DFT results

* trigonal YScAlN<sub>3</sub> (P3m1): GW (G0W0 from PBE) computed smallest direct gap 2.305 eV
* ZrSnS<sub>4</sub>, atomically thin sheet: r²SCAN computed smallest direct gap 1.256 eV
* cubic NaLi<sub>7</sub>O<sub>4</sub> (P-43m): PBEsol computed smallest direct gap 4.336 eV
* rhombohedral ScIn<sub>2</sub>AlO<sub>6</sub> (R3): HSE06 computed smallest direct gap 4.671 eV
* hexagonal WMo<sub>3</sub>Se<sub>2</sub>Te<sub>6</sub> (P-6m2), +3.38% shear strain between [11-20] and [1-100]: WC computed smallest direct gap 0.539 eV
* tetragonal Mg<sub>2</sub>SO (P4/mmm), +1% biaxial strain in the (001) plane: TASK computed smallest direct gap 5.700 eV
* cubic Ca<sub>3</sub>AsSb (Pm-3m): PBE0 computed smallest direct gap 1.648 eV
* trigonal Cd<sub>2</sub>SSe (P3m1): HSE06@PBE computed smallest direct gap 1.554 eV